When a surface Ru atom (bonded to 9 Ru, and to C of the adsorbate; level with the adsorbate-free surface's top heavy atom; one of 4 alike) beside reacted Cr(CO)6 (split into C4CrO4 (on Ru) and 2 × CO (on Ru)) on bare (0001)-oriented ruthenium surface (adsorbed at an areal density of 0.99/nm²) is calculated with r2SCAN+rVV10 (remark: other products may be lower), the lower end of the Ru–Ru bond-length range is 2.56 Å, the longest Ru–Ru bond is 2.82 Å and the Ru(surface)-C(adsorbate) bond distance is 2.18 Å.